DFT results

* SrCaAgZn [Amm2]: r²SCAN reflectivity for light of wavelength 450 nm 61 %, reflectivity for light of wavelength 550 nm 71 %, reflectivity for light of wavelength 633 nm 67 %, reflectivity for light of wavelength 650 nm 68 %
* Mg6Zn5Sn [Immm, No. 71]: r²SCAN reflectivity for light of wavelength 450 nm 81 %, reflectivity for light of wavelength 550 nm 77 %, reflectivity for light of wavelength 633 nm 74 %, reflectivity for light of wavelength 650 nm 72 %
* EuMgPd [Pnma, No. 62]: r²SCAN reflectivity for light of wavelength 450 nm 50 %, reflectivity for light of wavelength 550 nm 59 %, reflectivity for light of wavelength 633 nm 61 %, reflectivity for light of wavelength 650 nm 61 %
* zeta phase FeZn13: r²SCAN reflectivity for light of wavelength 450 nm 69 %, reflectivity for light of wavelength 550 nm 68 %, reflectivity for light of wavelength 633 nm 67 %, reflectivity for light of wavelength 650 nm 67 %
* V4WMo4 [I4/mmm, No. 139]: r²SCAN reflectivity for light of wavelength 450 nm 58 %, reflectivity for light of wavelength 550 nm 59 %, reflectivity for light of wavelength 633 nm 60 %, reflectivity for light of wavelength 650 nm 61 %
* Zr6In5Sn [Immm, No. 71]: r²SCAN reflectivity for light of wavelength 450 nm 46 %, reflectivity for light of wavelength 550 nm 46 %, reflectivity for light of wavelength 633 nm 49 %, reflectivity for light of wavelength 650 nm 50 %
* Mn2TaGa [P4/mmm]: r²SCAN reflectivity for light of wavelength 450 nm 52 %, reflectivity for light of wavelength 550 nm 50 %, reflectivity for light of wavelength 633 nm 49 %, reflectivity for light of wavelength 650 nm 50 %
* Ba2Au6AlBi [R-3m]: r²SCAN reflectivity for light of wavelength 450 nm 54 %, reflectivity for light of wavelength 550 nm 58 %, reflectivity for light of wavelength 633 nm 56 %, reflectivity for light of wavelength 650 nm 57 %
* Y6MgIn [P4/mmm]: r²SCAN reflectivity for light of wavelength 450 nm 40 %, reflectivity for light of wavelength 550 nm 54 %, reflectivity for light of wavelength 633 nm 60 %, reflectivity for light of wavelength 650 nm 61 %
* SrMg3Si3 [Cmcm, No. 63]: r²SCAN reflectivity for light of wavelength 450 nm 54 %, reflectivity for light of wavelength 550 nm 42 %, reflectivity for light of wavelength 633 nm 41 %, reflectivity for light of wavelength 650 nm 41 %
* BaNi2As2 [C2/c, No. 15]: r²SCAN reflectivity for light of wavelength 450 nm 33 %, reflectivity for light of wavelength 550 nm 41 %, reflectivity for light of wavelength 633 nm 50 %, reflectivity for light of wavelength 650 nm 51 %
* ScAg8Zn2 [C2/m, No. 12]: r²SCAN reflectivity for light of wavelength 450 nm 70 %, reflectivity for light of wavelength 550 nm 71 %, reflectivity for light of wavelength 633 nm 72 %, reflectivity for light of wavelength 650 nm 72 %
* TiTaB [Cmcm]: r²SCAN reflectivity for light of wavelength 450 nm 45 %, reflectivity for light of wavelength 550 nm 47 %, reflectivity for light of wavelength 633 nm 48 %, reflectivity for light of wavelength 650 nm 48 %
* Ca2IrCu [P4/mmm, No. 123]: r²SCAN reflectivity for light of wavelength 450 nm 58 %, reflectivity for light of wavelength 550 nm 65 %, reflectivity for light of wavelength 633 nm 72 %, reflectivity for light of wavelength 650 nm 73 %
* La3Ni3Ir [Cmcm]: r²SCAN reflectivity for light of wavelength 450 nm 54 %, reflectivity for light of wavelength 550 nm 56 %, reflectivity for light of wavelength 633 nm 57 %, reflectivity for light of wavelength 650 nm 57 %
* Ba2Zn4SnGe3 [P-4m2, No. 115]: r²SCAN reflectivity for light of wavelength 450 nm 56 %, reflectivity for light of wavelength 550 nm 51 %, reflectivity for light of wavelength 633 nm 48 %, reflectivity for light of wavelength 650 nm 48 %
* NbPd2Pt9 [P4/mmm, No. 123]: r²SCAN reflectivity for light of wavelength 450 nm 63 %, reflectivity for light of wavelength 550 nm 69 %, reflectivity for light of wavelength 633 nm 71 %, reflectivity for light of wavelength 650 nm 71 %
* Sn4BiSb3 [Pm-3m]: r2SCAN+rVV10 reflectivity for light of wavelength 450 nm 88 %, reflectivity for light of wavelength 550 nm 87 %, reflectivity for light of wavelength 633 nm 86 %, reflectivity for light of wavelength 650 nm 86 %
* La3CoGa [C2/m, No. 12]: r²SCAN reflectivity for light of wavelength 450 nm 57 %, reflectivity for light of wavelength 550 nm 57 %, reflectivity for light of wavelength 633 nm 57 %, reflectivity for light of wavelength 650 nm 57 %
* Ir3Zn5 [I4/mmm, No. 139]: r²SCAN reflectivity for light of wavelength 450 nm 50 %, reflectivity for light of wavelength 550 nm 57 %, reflectivity for light of wavelength 633 nm 61 %, reflectivity for light of wavelength 650 nm 62 %
* BaGaAl3 [I4mm, No. 107]: r²SCAN reflectivity for light of wavelength 450 nm 63 %, reflectivity for light of wavelength 550 nm 61 %, reflectivity for light of wavelength 633 nm 58 %, reflectivity for light of wavelength 650 nm 57 %
* NiRhIr2 [C2/m, No. 12]: r²SCAN reflectivity for light of wavelength 450 nm 72 %, reflectivity for light of wavelength 550 nm 76 %, reflectivity for light of wavelength 633 nm 78 %, reflectivity for light of wavelength 650 nm 78 %
* Ta6CoAl2 [P-62m]: r²SCAN reflectivity for light of wavelength 450 nm 52 %, reflectivity for light of wavelength 550 nm 54 %, reflectivity for light of wavelength 633 nm 54 %, reflectivity for light of wavelength 650 nm 54 %
* C1b MgAgAs: r²SCAN reflectivity for light of wavelength 450 nm 32 %, reflectivity for light of wavelength 550 nm 36 %, reflectivity for light of wavelength 633 nm 41 %, reflectivity for light of wavelength 650 nm 41 %